Experimentally, MoSe2 (P63/mmc) has a smallest direct gap of 1.57 eV (300 K, A exciton transition energy, exciton binding not added), a band gap of 1.1 eV (n-type) and a density of 6.9 g/cm³. HSE06+D3 gives molybdenum diselenide (P63/mmc) a calculated least direct gap of 2.06 eV, a calculated band gap with spin-orbit coupling of 1.20 eV, a density of 7.38 g/cm³ and an energy above competing phases of 13 meV/atom.

HSE06 predicts that CuHg2BSe4 (I-4) has a calculated least direct gap of 0.76 eV, a density of 7.30 g/cm³ and an energy above competing phases of 25 meV/atom.

HSE06 gives rhombohedral double perovskite Ba2BiSbO6 a calculated least direct gap of 3.95 eV and a calculated band gap with spin-orbit coupling of 2.57 eV.

HSEsol predicts that Ag3VO4 (C2/c) has a calculated least direct gap of 2.46 eV, a density of 6.38 g/cm³ and an energy above competing phases of -43 meV/atom.